Computed values

According to r2SCAN, N$_{O}$ (site 2 of 3) in MgCa$_{3}$O$_{4}$ [Pmmm, No. 47] (1 out of 16) has a lattice parameter a of 3.288 Å, a unit cell dimension b of 4.704 Å, a unit-cell parameter c of 6.641 Å, an average distance from the impurity site to the 6 nearest atoms of 2.342 Å and a relative change in mean atomic volume of 0.721 %.

At the optB86b-vdW level, Ga$_{2}$Ir [P-62m, No. 189] shows an electronic DOS in a window of about ±0.4 eV centered on the Fermi energy of 0.325 states/eV per atom.